Ca2Zr7O16 in R-3 / r²SCAN / shear modulus of elasticity 92 GPa / Young's modulus E 237 GPa
CMn5Si in Cmcm, No. 63 / r²SCAN / shear modulus of elasticity 97 GPa / Young's modulus E 235 GPa
AlCa3Ge3 in Imm2, No. 44 / r²SCAN / shear modulus of elasticity 36 GPa / Young's modulus E 89 GPa
In7La3Ni2 in Cmmm, No. 65 / r²SCAN / shear modulus of elasticity 31 GPa / Young's modulus E 81 GPa
GePd8 in I4/mmm, No. 139 / r2SCAN+rVV10 / shear modulus of elasticity 34 GPa / Young's modulus E 97 GPa
Al2Fe3Ge in P63/mmc, No. 194 / r²SCAN / shear modulus of elasticity 76 GPa / Young's modulus E 193 GPa
Bi4O9Zn in P2/c, No. 13 / r²SCAN / shear modulus of elasticity 38 GPa / Young's modulus E 99 GPa
B2DyFe2 in Fddd, No. 70 / r²SCAN / shear modulus of elasticity 63 GPa / Young's modulus E 168 GPa
BiIn3S6 in P21/m, No. 11 / r2SCAN+rVV10 / shear modulus of elasticity 22 GPa / Young's modulus E 55 GPa
Al3Nb2Ru in P63/mmc, No. 194 / r²SCAN / shear modulus of elasticity 99 GPa / Young's modulus E 251 GPa
Ti3Ta2C4 in C2/m / r²SCAN / shear modulus of elasticity 165 GPa / Young's modulus E 400 GPa
Mg2O5Te in Cmcm, No. 63 / r²SCAN / shear modulus of elasticity 67 GPa / Young's modulus E 172 GPa